Calculated properties

With harmonic transition-state theory on rev-vdW-DF2, we obtain for SiH2OCH3* → CH3O* + SiH2* on Si-terminated NbSi2(10-12) (remark: this method missed its lab check on barriers; the surface itself rearranges) a base-10 logarithm of the forward reaction rate constant in s⁻¹ at 200 °C of 11.7, a base-10 logarithm of the forward reaction rate constant in s⁻¹ at 300 °C of 11.9 and a base-10 logarithm of the forward reaction rate constant in s⁻¹ at 400 °C of 12.1. With ωB97X-D3(BJ), we obtain for the gas-phase SiH3N(CH3)2 + SiHCl3 silylation product complex before separation into SiH3SiCl3 and HN(CH3)2 (singlet) a r_Si–N (bond cleaved in the reaction) of 2.90 angstrom, a Si-N Mayer bond order (bond broken by the reaction) of 0.05, a r_H–Si (bond cleaved in the reaction) of 2.93 angstrom, a H-Si Mayer bond order (bond broken by the reaction) of 0.00, a Si–Si distance (bond formed in the reaction) of 2.31 angstrom and a Si–Si Mayer bond order (bond formed in the reaction) of 0.92. With HSE06-D3(BJ)//r2SCAN+rVV10 with a ωB97M-V cluster correction, we obtain for the reaction GeH3SiH3(g) → GeH2SiH3* + H* (dissociative adsorption) at two bonded surface atoms (bare Si and bare Si) on otherwise H-passivated Si(110) surface (1.25 nm² cell) (remark: r2SCAN+rVV10 missed its lab check on barriers) a ΔE‡ relative to the adsorbed reactants of 0.44 eV, a TS energy relative to isolated reactants of -0.15 eV, an activation energy of the backward reaction of 2.50 eV and an overall activation energy (maximum energy increase from any state to any later state) of 0.44 eV. Calculations on an interstitial C atom (C_i) in calcium monosilicide (Cmcm) with GGA-PBEsol (remark: not checked against measurements) yield a defect formation energy relative to the lowest-energy C site at the Ca-rich limit where a native defect becomes spontaneous of 1.27 eV, a defect formation energy relative to the lowest-energy C site at the Si-rich limit where a native defect becomes spontaneous of 0.00 eV and a defect formation energy relative to the lowest-energy C site, with chemical potentials halfway between their extremes of 0.00 eV. Calculations on Ru(cod)(CO)3/CH3CH2I thermal ALD of Ru on Ru(0001) with an additional H2 step after each CH3CH2I pulse (doses: 10 Pa for 2 s then 100 Pa for 10 s then 100 Pa for 10 s, with 5 s purges, cod: 1,5-cyclooctadiene) with a mean-field microkinetic model on r2SCAN+rVV10//rev-vdW-DF2 (worse than guessing on published processes) (remark: this model missed its lab check; the model has no sink for the precursor's carbon, so any that stays limits growth; no growth of Ru, with solid C favoured; that may be false, as this functional puts deposition too far uphill) yield a net Ru atom uptake per ALD cycle at 100 °C of 0.00 atoms/nm², a net Ru atom uptake per ALD cycle at 200 °C of 0.00 atoms/nm² and a net Ru atom uptake per ALD cycle at 300 °C of 0.00 atoms/nm². With HSE06, we obtain for H atom adsorbed on the surface of a freestanding 1T-ZrS2 monolayer (remark: depends on the cell's size; not checked against measurements) a defect formation energy in the neutral charge state, with the chemical potential set by H2 gas of 0.88 eV. With PBEsol + a Boltzmann size-effect model, we obtain for Ti2SnC MAX phase (P63/mmc) (averaged over orientations, single crystal with fully diffuse surfaces) (remark: not checked against measurements; its bulk resistivity comes from a calculation that missed its lab check) an electrical resistivity at T = 295 K for a square cross-section interconnect line with 5 nm width of 47.9 μΩ cm, an electrical resistivity at T = 295 K for a square cross-section interconnect line with 10 nm width of 31.1 μΩ cm, an electrical resistivity at T = 295 K for a square cross-section interconnect line with 20 nm width of 22.7 μΩ cm and an electrical resistivity at T = 295 K for a square cross-section interconnect line with 50 nm width of 17.9 μΩ cm. With GGA-PBEsol, we obtain for the Al adatom on Al/Y-terminated D019 Al3Y(0001) (ideal cut) (remark: the same calculation in r2SCAN missed its lab check on pure metals' adatoms; this ideal face wouldn't be stable in equilibrium) an E_m of 0.68 eV. Calculations on an O atom (in C5H8O2; bonded to C, and to Si of the surface; accepting an H bond from O) of reacted acetylacetone (enol) (inserted into a surface Ge-Si bond) on OH/H-terminated Si0.5Ge0.5(100) (OH on Si and H on Ge of each dimer, alternating sides along the row) (coverage 0.82 per nm²) with r2SCAN on r2SCAN+rVV10 geometries (remark: one random arrangement of the alloy; other products may be lower) yield an O Bader charge (ground state) of -1.42 e, a Bader charge of O with the core hole (hole charge included) of -0.84 e and an increase in the adsorbate's Bader electron population with the core hole (an overestimate of the charge transfer) of 0.33. Calculations on polar o-Hf0.5Zr0.5O2 with 6.25% of the cations replaced by Ce ((111) film at -3% biaxial strain, one quasi-random Hf15Zr15Ce2O64 cell, uniform polarization reversal through the tetragonal structure) with r2SCAN+rVV10 yield a transition-state volume per cation of 33.51 Å³ and a calculated E_g (at the transition state) of 2.65 eV. Calculations on F on O's site next to Si on In's site in bixbyite In2O3 (Ia-3) (in its lowest form at each charge) with HSE06 (remark: not checked against measurements) yield a lowest principal elastic dipole moment at charge +2 and E_F = E_v (positive sign: defect expands the lattice) of -10.2 eV, an elastic dipole tensor, middle principal component, q = +2, E_F at VBM, positive if the defect expands the lattice of -6.3 eV and a maximum eigenvalue of the elastic dipole tensor P_ij for q = +2 and E_F = E_VBM (positive = expansive) of -3.1 eV. Calculations on the reaction O-H* + Si(nPr)Cl3 → O-Si(nPr)Cl2* + HCl (Si(nPr)Cl3 = trichloro(propyl)silane) on a-Al2O3 with an OH site density of 7.2 sites/nm² (1.11 nm² cell) with r2SCAN+rVV10 (remark: one patch of a glass that a learned potential made; other bonds change too; the slab has a lower form) yield a transition-state Bader charge of the reacting O atom of -1.57 e, a transition-state Bader charge of the reacting H atom of 0.61 e, a transition-state Bader charge of the reacting Si atom of 2.99 e and a transition-state Bader charge of the reacting Cl atom of -0.72 e.